1. trigonal ZrVN<sub>2</sub> (P3m1, No. 156), Nb<sub>Zr</sub> (site 1 of 3), 16.7% Nb: DFT-LDA DOS within ~0.4 eV of E<sub>F</sub> 0.621 states/eV per atom
2. Ta2Nb4As3P3 (Cm), W substituting for Nb (site 1 of 4), 1 in 12: HSE06 hybrid DFT DOS within ~0.4 eV of E<sub>F</sub> 0.202 states/eV per atom
3. CaLa2In9 (P4/mmm), neutral In vacancy (site 4 of 4), 24-atom cell: r2SCAN+SOC DOS within ~0.4 eV of E<sub>F</sub> 0.499 states/eV per atom
4. tetragonal Nb<sub>2</sub>Se (P4/nmm, No. 129): MS-PBEl DOS within ~0.4 eV of E<sub>F</sub> 0.595 states/eV per atom
5. trigonal Pt<sub>5</sub>S<sub>3</sub>Se<sub>6</sub>Te (P3m1, No. 156): r2SCAN+rVV10 DOS within ~0.4 eV of E<sub>F</sub> 0.240 states/eV per atom
6. Co3NiSi8 (P4/mmm): HISS DOS within ~0.4 eV of E<sub>F</sub> 0.198 states/eV per atom
7. triclinic Ba<sub>3</sub>PdSn<sub>3</sub> (P-1, No. 2): DFT (PBEsol) DOS within ~0.4 eV of E<sub>F</sub> 0.609 states/eV per atom
8. tetragonal Mg<sub>2</sub>Rh (I4/mmm, No. 139), neutral v<sub>Rh</sub>, 27-atom cell: DFT (PBEsol) DOS within ~0.4 eV of E<sub>F</sub> 0.363 states/eV per atom